Computed values

1. clean Si₀.₅Ge₀.₅(100)-p(2×2) with buckled dimers, etch step PF3(g) → F (on 1 Si) + PF2 (on 1 Ge) (PF3 breaking its P-F bond), 1.22 nm² cell: HSE06-D3(BJ)//r²SCAN+rVV10 (remark: its k-points omit Γ, so the gap may be too wide; one random arrangement of the alloy) computed energy gap E_g of the thin slab with its surface states prior to the reaction 0.92 eV, slab valence band maximum (VBM) including surface states, relative to vacuum, before reaction -5.42 eV, lowest unoccupied level of the slab relative to the vacuum level before reaction -4.51 eV, computed thin-slab bandgap (transition state, surface states included) 0.96 eV, computed E_gap (thin slab, incl. surface states, products adsorbed) 0.81 eV
2. (-111) surface of monoclinic HfO₂, hydroxylated with 2.3 terminal and 2.3 bridging OH plus 2.3 H₂O per nm², reaction O-H* + SiCl4 → O-SiCl3* + HCl (first ligand exchange), 1.31 nm² cell: HSE06-D3(BJ)//r²SCAN+rVV10 computed initial band gap E_g of the thin slab with its surface states 5.84 eV, highest occupied orbital energy E_HOMO of the unreacted slab (vacuum level at zero) -7.30 eV, slab LUMO energy relative to vacuum before the reaction step -1.46 eV